Simulation summary

[DD-PBE0] an O vacancy holding two H in amorphous In2O3, mean over sites (remark: a learned potential made the glass; not checked against measurements; in r2SCAN it would probably ionise first at some sites): lowest single-step barrier from two metal-bound H atoms to one metal-bound H and a hydroxyl in charge state 0 = 1.21 eV, ΔE‡ of the lowest-barrier H hop among metals, defect charge 0 = 0.70 eV
[PBE0-D3(BJ) on r2SCAN+rVV10 geometries] Si36N22C28H54 model of a-SiCN:H at 39 at% H, reaction Si-CH3 + CH3OH → Si-OCH3 + CH4 of one molecule with one Si-CH3 bond, averaged over 3 representative bonds (remark: the same calculation in r2SCAN+rVV10 missed its lab check on reaction energies; the glass is a bond-switching model): E(reacted glass) + E(gas-phase by-product) − E(pristine glass) − E(gas-phase reactant) = -1.23 eV
[DFT (r2SCAN)] amorphous In-Ga-Zn-O (In:Ga:Zn = 2:3:1), Ga atom (bonded to 5 O; 3.81 Å from the defect) at interstitial H (charge -1; as a hydroxyl; nearest metals Ga at 2.3 Å, Ga at 2.4 Å, Ga at 2.5 Å, In at 2.5 Å and In at 2.8 Å) (remark: not checked against measurements; a learned potential made the glass; it may ionize in a larger cell; metals trap two of the electrons, and in HSE06 such forms are almost never as stable as charge +1; without the cell's charged background, about 0.2 eV higher per unit of positive charge; with the core hole its sign may differ): Ga 1s binding energy shift in the initial-state approximation, relative to the Ga mean in the pristine film = -0.18 eV, change in the atom's initial-state Ga 1s binding energy on introducing the defect = 0.14 eV
[HSE06 on r2SCAN+rVV10 geometries] the 180° domain wall on (100) in polar orthorhombic (Pca21) Hf0.5Zr0.5O2, with the tetragonal pattern kept and the polar layers in register, cations ordered in planes that alternate along c, at -2% biaxial strain across the polar axis (remark: not checked against measurements; the cell's two walls differ): σDW = 242.2 mJ/m², barrier for the whole wall to move one step, with oxygen staying in its cation tetrahedron = 78.1 mJ/m²
[rev-vdW-DF2//r2SCAN+rVV10] model native oxide of Cu: Cu2O(100), bridging OH coverage 5.6 per nm², (1-ethyl-1,4-cyclohexadiene)(ethylbenzene)ruthenium adsorbed, lateral cell area: 1.43 nm² (remark: not checked against measurements; crowded by its periodic images): non-dissociative adsorption energy (negative if bound) = -0.91 eV
[B2GP-PLYP-D3(BJ)//ωB97X-D3(BJ)] gas-phase ion-pair formation e⁻ + ZnH(tBu) → Zn(tBu)⁺ + H⁻ + e⁻ (remark: not checked against measurements): reaction threshold energy from thermochemistry at 0 K = 9.10 eV
[ωB97M-V//ωB97X-D3(BJ)] exchange reaction SiCl(CH3)3(g) + Al(CH3)3(g) → Si(CH3)4(g) + Al(CH3)2Cl(g): Eckart tunneling correction factor for the highest transition state at 100 °C = 1, Eckart tunneling correction factor for the highest transition state at 200 °C = 1, Eckart tunneling correction factor for the highest transition state at 300 °C = 1, Eckart tunneling correction factor for the highest transition state at 400 °C = 1
[transition-state theory on r2SCAN+rVV10] low-density a-SiO2, one HCl molecule, bottleneck geometry for a single cell: centre to nearest atom of the empty glass 2.44 Å, ring composition 9 Si and 9 O, shortest guest–glass separation H···O 1.67 Å (remark: not checked against measurements; the glass is a bond-switching model; may hold only below about 10^5 Pa; the top is approximate, as no saddle converged; uncertain by an order of magnitude or more; a real film may be far more permeable): common logarithm of that cell's permeation coefficient in mol/(m s Pa) for a dilute gas at 25 °C = -14.7
[HSE06 ΔSCF on r2SCAN geometries] amorphous In-Ga-Zn-O (In:Ga:Zn = 1:2:1), In atom (with a share of the trapped electrons; neighbours O at 2.16, 2.23, 2.32 and 2.35 Å; nearest metal Ga at 2.79 Å; 4.42 Å from the defect) at interstitial H (charge -1; as a hydroxyl; nearest metals Zn at 2.5 Å, Zn at 2.5 Å, Zn at 2.5 Å, Ga at 3.2 Å and Ga at 3.2 Å) (remark: not checked against measurements; a learned potential made the glass; metals trap two of the electrons, and in HSE06 such forms are almost never as stable as charge +1; includes a lasting rearrangement of the glass; without the cell's charged background, about 0.2 eV higher per unit of positive charge): In 3d binding energy relative to the average for indium in the defect-free film = -0.42 eV
[scalar-relativistic r2SCAN] bromine–tantalum neutral-atom pair in isolation, lowest-energy electronic state found: E(HOMO) at a distance of 1.4 Å = -4.08 eV, E(HOMO) at a distance of 1.5 Å = -3.77 eV, E(HOMO) at a distance of 1.6 Å = -3.64 eV, E(HOMO) at a distance of 1.8 Å = -3.68 eV, E(HOMO) at a distance of 2 Å = -3.41 eV, E(HOMO) at a distance of 2.2 Å = -3.80 eV
[B2GP-PLYP-D3(BJ)//ωB97X-D3(BJ)] gaseous V(OMe)2⁺, triplet, cation of: dimethoxovanadium (remark: the singlet is spin-contaminated, so the true gap is probably about twice this): singlet–triplet electronic energy gap (ES − ET) = 0.37 eV
[transition-state theory on optB88-vdW//r2SCAN+rVV10] clean (111) facet of Cu, reaction Et2S2 → C2H5S* + C2H5S* (Et2S2 = diethyl disulfide), 0.88 nm² surface unit cell, gas-phase pressure of 10 Pa (remark: r2SCAN+rVV10 missed its lab check on sticking probabilities; crowded by its periodic images): log10(r_net / s⁻¹) per site at 150 °C, competing reactions neglected = 4.4, log10(r_net / s⁻¹) per site at 250 °C, competing reactions neglected = 4.3, log10(r_net / s⁻¹) per site at 350 °C, competing reactions neglected = 4.3, log10(r_net / s⁻¹) per site at 450 °C, competing reactions neglected = 3.3
[ωB97M-V/SMD//B3LYP-D4] the aqueous cleavage of the Si-N bond of Si(NHSiH3)2F-NHSiH3 (a cluster model of silicon nitride) by HF2⁻ with NH4⁺, 3 further explicit waters, etchant at 1 mol/L, its parts already together, associative path (remark: this method missed its lab check): G(product complex) − G(separated reactants) at 25 °C = -41.3 kJ mol⁻¹
[CCSD(T)//ωB97X-D3(BJ)] gas-phase dissociative ionization e⁻ + BH2Ph → BH2 + Ph⁺ + 2 e⁻ (remark: not checked against measurements): reaction threshold energy from thermochemistry at 0 K = 13.37 eV
[hybrid DFT (HSE06)] Si, As–Zn complex (As_{Si}–Zn_{Si}), charge 0, spin 1/2, about Cs symmetry, nucleus: Si with 4 Si at 2.36 to 2.37 Å, 3.83 Å from the atom with the most spin, mean of 2 alike: ∫(ρ↑ − ρ↓) dV over the atom's Voronoi cell = 0.031 electrons, PAW-sphere s spin population of the atom = 0.002 electrons, atomic p spin population ρp (PAW sphere) = 0.013 electrons, d-projected spin magnetization within the atom's PAW sphere = 0.001 electrons
[LDA on r2SCAN geometries] AlAs (space group F-43m), slip by 1/6[11-2] on (111), in the glide set, with 2×10²⁰ free electrons per cm³ (remark: not checked against measurements): unstable stacking energy, atoms relaxed only perpendicular to the fault plane = 1335 mJ/m², γ-surface energy at the full slip vector, atoms relaxed only perpendicular to the slip plane = 25.3 mJ/m²
[ωB97M-V//ωB97X-D3(BJ)] gaseous MoCl2(CO), name: carbonyldichloromolybdenum (remark: not checked against measurements; a ground state's spin is unsure): ionisation energy (vertical) = 8.76 eV, AIE = 8.17 eV, VEA = 2.11 eV, EA_ad = 2.39 eV
[r2SCAN with HSE06 band edges] Zn2SnO4 (space group No. 91), Sn-site Ag (Ag_{Sn}) (remark: less sure for a partly filled d or f shell; the host's gap may be too narrow): E(+/0) - E_VBM = 1.27 eV, E_CBM - E(+/0) = 2.00 eV, E(0/−) - E_VBM = 1.90 eV, E_CBM - E(0/−) = 1.37 eV, E(−/2−) - E_VBM = 2.95 eV, E_CBM - E(−/2−) = 0.32 eV
[scalar-relativistic CCSD(T)] helium–sodium neutral-atom pair in isolation, lowest state found, referenced to the free atoms (remark: not checked against measurements): pair interaction energy at an interatomic distance of 0.25 Å = 359.9 eV, pair interaction energy at an interatomic distance of 0.3 Å = 243.1 eV, pair interaction energy at an interatomic distance of 0.35 Å = 173.3 eV, pair interaction energy at an interatomic distance of 0.4 Å = 129.8 eV, pair interaction energy at an interatomic distance of 0.45 Å = 101.7 eV, pair interaction energy at an interatomic distance of 0.5 Å = 82.40 eV
[B2GP-PLYP-D3(BJ)//ωB97X-D3(BJ)] F-atom loss on electron ionization of gaseous SOF (products: SO⁺ + F + 2 e⁻) (remark: not checked against measurements): reaction threshold energy from thermochemistry at 0 K = 13.86 eV
[BEEF-vdW on rev-vdW-DF2 geometries] clean W(110) single-crystal surface, ordered monolayer of the carboxylic acid C12H24O3 (R-COOH → RCOO* + ½ H2, R = 11-hydroxyundecyl) (remark: this kind of calculation missed its lab check; at one density or more, a carboxylate has bent over, and binds through its carbon too): molecular areal density of lowest energy per molecule (candidates 3.54, 4.04 and 4.72) = 4.72 molecules/nm²
[DFT (r2SCAN)] amorphous In-Zn oxide (In:Zn = 2:1), O atom (bonded to 4 In; 2.57 Å from the defect) at interstitial H (charge -1; as a hydroxyl; nearest metals In at 2.3 Å, Zn at 2.3 Å, In at 2.4 Å, In at 2.5 Å and In at 2.9 Å) (remark: such values missed their lab check; a learned potential made the glass; it may ionize in a larger cell; metals trap two of the electrons, and in HSE06 such forms are almost never as stable as charge +1; includes a lasting rearrangement of the glass): NQCC C_Q for ¹⁷O = 2.06 MHz, quadrupolar asymmetry = 0.73
[scalar-relativistic CCSD(T)] an isolated pair of neutral Ar and In atoms, lowest electronic state found, head-on collision, by centre-of-mass energy (remark: not checked against measurements): classical turning point at 1 eV = 2.413 Å, classical turning point at 3 eV = 2.081 Å, classical turning point at 10 eV = 1.729 Å, classical turning point at 30 eV = 1.423 Å, classical turning point at 100 eV = 1.092 Å, classical turning point at 300 eV = 0.825 Å
[r2SCAN on r2SCAN+rVV10 geometries] amorphous SiOₓ with x = 1.75 (modelled as Si40O70), reaction Si-Si + HF → Si-F + H-Si of one molecule with one Si-Si bond, at one 2.37 Å bond picked for a low transition state, with the attacked Si bonded to 3 O and 1 Si, and the leaving Si to 3 O and 1 Si at angles of 107°, 110° and 112° to the bond (remark: barely checked against measurements; the glass is a bond-switching model; other bonds change too; probably about 0.2 eV too low, to judge by coupled cluster on molecules; the highest of 2 saddles; a higher saddle may lie on the way): E(TS) − E(free molecule) − E(empty glass) = 1.13 eV, energy barrier relative to the most stable pre-reaction complex at the bond = 1.51 eV